{"compound": "Sc3Te2Se2", "space_group": "C2/m", "method": "r²SCAN+rVV10", "density [g/cm^3]": 5.19, "energy above the lowest-energy combination of other phases [meV/atom]": 15, "atomisation energy per atom [eV/atom]": 5.00, "DOS at the Fermi level [per eV per atom]": 0.32}
{"compound": "MgZn2S3", "space_group": "Cmc21", "system": "(100) surface", "method": "r²SCAN+rVV10", "γ_surf [J/m2]": 0.61}
{"compound": "Ca3Cu2Pb2P4", "space_group": "P-3m1", "system": "scheme: MBD-FI, parts: layers", "method": "HSE06+TS", "HSE06 exfoliation energy E_exf with TS dispersion correction [meV/Å^2]": 34.4}
{"compound": "Mn3Ru13", "space_group": "Amm2", "system": "(1 2 2) face", "method": "r²SCAN", "γ_surf [J/m2]": 2.62}